Calculated properties

Task: estimate the PBEsol result for CoFe (Pm-3m).
Answer: energy of formation -0.03 eV per atom

Q: What does SevenNet-0 (machine-learned potential) give for Sc2PtPdBi2 (R3m)?
A: The energy of formation is -0.90 eV per atom.

Q: What does SevenNet-l3i5+D3(BJ) (machine-learned potential) give for Ge3SnO8 (C2/m)?
A: The energy of formation is -1.69 eV per atom.

Task: estimate the PBE result for Y2Al3N5 (I4/mmm).
Answer: energy of formation -1.21 eV per atom